Calculated properties

At the r²SCAN+U+rVV10 level, tetragonal CuAu₂O₄(101) [I4₁/a] (remark: may be polar) shows a surface energy of 1.6 J/m2.

According to r²SCAN, hexagonal Ir₂CuB(101̄0) [P6₃/mmc] has a surface energy of 2.2 J/m2.

According to r²SCAN, cubic MgPdIn(110) [F4̄3m] has a work function of 4.0 eV.

At the HSE level, monoclinic Bi₂Sc₂In₂S₉ [P2₁/m] shows a calculated least direct gap of 2.63 eV and a calculated band gap with spin-orbit coupling of 2.12 eV.

According to PBEsol against the same mixture relaxed again, triclinic PbCu₁₅Zn₈GaSn₇S₃₂ [P1] (compare: mixture) has an energy in PBEsol above the mixture of its competing phases of 27 meV per atom.

At the HSE level, Li6O2Te [Fd-3m] shows a calculated least direct gap of 4.44 eV.

At the DD-r²SCANH with spin-orbit coupling level, trigonal NaSn₂F₉ [P3̄c1] shows a calculated band gap of 10.2 eV.

According to r²SCAN, tetragonal Pd₇Tl(116) [P4/mmm] (remark: on the Pd side of (116), next to Pd) has a barrier to splitting gaseous H2O in r2SCAN of 0.30 eV, a barrier to splitting adsorbed H2O in r2SCAN of 0.81 eV, a transition-state energy for splitting H2O in r2SCAN of 0.3 eV and an energy of H2O's fragments side by side in r2SCAN of -0.81 eV.

At the r²SCAN level, trigonal MnIrTe₄ [P3̄m1] shows a net magnetic moment of 0.0 μB/atom.

At the r²SCAN level, Hf5NbC5 [C2/m] shows a shear modulus of 161 GPa and a Young's modulus of 390 GPa.

According to HSE, orthorhombic Tl₃InTiGeO₁₀ [Pmc2₁] has a calculated least direct gap of 2.13 eV, a calculated band gap with spin-orbit coupling of 2.08 eV, a density of 8.56 g/cm³ and an energy above competing phases of 16 meV/atom.

At the r²SCAN level, monoclinic Li₂PrNdTe₄ [P2/m] (remark: 4f moments left out) shows a net magnetic moment of 0.0 μB/atom.

According to r²SCAN+rVV10, Cs2ZnTiSe4 [Fddd] has a volume of 33 Å³/atom.

At the HSE level, trigonal ThS₂ [P3̄m1] shows a calculated least direct gap of 3.95 eV and a calculated band gap with spin-orbit coupling of 3.77 eV.

At the r²SCAN level, tetragonal CaAgReO₅ [P4/nmm] shows a formation energy of -1.9 eV/atom.

According to r²SCAN, orthorhombic LaZrTaO₆ [Pna2₁] has a density of 6.94 g/cm³, an energy above competing phases of 6 meV/atom and a cohesive energy of 7.44 eV/atom.

At the r²SCAN level, triclinic GdCu₁₁AlNb₃O₁₆(001) [P1] (remark: may be polar) shows a surface energy of 0.8 J/m2.

According to r²SCAN+rVV10, trigonal Pt₁₁Te₁₃ [P3m1] has a calculated band gap of 0.0 eV.

According to r²SCAN, LuNpO4 [R-3m] has a calculated band gap of 0.5 eV.

According to HSE, monoclinic Sc₂SiO₅ [C2/c] has a formation energy of -3.5 eV/atom.

At the HSEsol level, monoclinic CuP₁₅ [P2₁/c] shows a formation energy of 0.0 eV/atom.

At the r²SCAN+rVV10 level, triclinic (H₃O)₈NiSn₃Cl₂₄·32H₂O [P1̄] shows a density of 1.95 g/cm³, an energy above competing phases of 2 meV/atom and a cohesive energy of 3.42 eV/atom.

At the SCAN level, corundum-type V₂O₃ (remark: the magnetic order is undecided) shows a net magnetic moment of 0.0 μB/atom.

According to RPBE, rhombohedral Au₂Al₃Sn(0001) [R3̄m] (slab: large) has an adsorption energy of O by RPBE of 1.03 eV.